DFT results

Q: What does HSE06 give for Co2Ni2Cu3 (Imm2) (ε = -1.5% along [001], all other strain components zero) (remark: doubtful: the run may have ended in a false, metastable or unconverged electronic or spin state)?
A: The magnetic moment is 0.7 μB per atom.

Task: estimate the HSE06 result for CaCrIrGe2 (I-4m2).
Answer: magnetic moment 0.6 μB per atom

Q: What does HSE06 give for Sr3Fe2O4Cl2 (I4/mmm)?
A: The magnetic moment is 0.7 μB per atom.

Task: estimate the rVV10 result for VSn4Te10 (P-3m1) (-3% strain applied along the [11-20] axis).
Answer: magnetic moment 0.1 μB per atom

Q: What does AM05 give for MnFe2Pt2Pd (P4/mmm) (in the unit cell of MnFe2Pt2Ni)?
A: The magnetic moment is 1.7 μB per atom.

Task: estimate the mTASK result for La2CrAlO6 (P4/mmm) (remark: not the ground state).
Answer: magnetic moment 0.3 μB per atom

Task: estimate the HSE12s result for HfNbCrN3 (C2/c).
Answer: magnetic moment 0.5 μB per atom

Task: estimate the r2SCAN result for HfFeNi6 (P4/mmm) (ε = +2% along [001], all other strain components zero).
Answer: magnetic moment 0.7 μB per atom

Task: estimate the WC result for Cr4AgHgSe8 (F-43m) (uudd state).
Answer: magnetic moment 0.0 μB per atom

Q: What does PBEsol give for KLuFeCl6 (P312)?
A: The magnetic moment is 0.4 μB per atom.

Task: estimate the AM05 result for Mn2CuGe (P4/mmm) (90° spin spiral).
Answer: magnetic moment 0.0 μB per atom

Task: estimate the r2SCAN result for Fe5Ir (Cmmm).
Answer: magnetic moment 2.5 μB per atom